Compound; Symmetry; System; Method; Remark; Result
Nb2ZrTi3N6; P3m1; P = 4 GPa; DFT-PBEsol; -; density of states within about 0.4 eV of the Fermi energy 0.423 states/eV per atom
Cu3Se2Te; P3m1; -; DFT (LDA); -; density of states within about 0.4 eV of the Fermi energy 0.348 states/eV per atom
FeMgO2; Pmmm; -; DFT-PBEsol; doubtful; density of states within about 0.4 eV of the Fermi energy 0.697 states/eV per atom
Ti3TaCo12; R-3m; -; optB86b-vdW; -; density of states within about 0.4 eV of the Fermi energy 1.185 states/eV per atom
Cr2Cu6O8BrCl; P4mm; -; DFT (LDA); -; density of states within about 0.4 eV of the Fermi energy 0.363 states/eV per atom
Nb5HfN6; P-6m2; -; DFT-PBEsol; -; density of states within about 0.4 eV of the Fermi energy 0.242 states/eV per atom
PdPt5GeSi5; Pmm2; -; DFT-PBE; -; density of states within about 0.4 eV of the Fermi energy 0.174 states/eV per atom
4Hb-TaSe2; P63/mmc; under biaxial strain of -3.6% in the (0001) plane; PBE+D3(BJ); -; "density of states within about 0.4 eV of the Fermi energy 0.497 states/eV per atom; E(ε) − E(0) 35.46 meV atom⁻¹; average of the two in-plane principal stresses (tension taken as positive) -8.096 GPa"